| Formula | Symmetry | Theory | Remark | Enthalpy of mixing ΔH_mix from the I-4 end members AgInGeS4 and AgInGeTe4 [meV atom⁻¹] |
|---|---|---|---|---|
| AgInGeTeS3 | P1 | LC-ωPBE | doubtful: it includes the strain energy of another functional's geometry | 18.00 |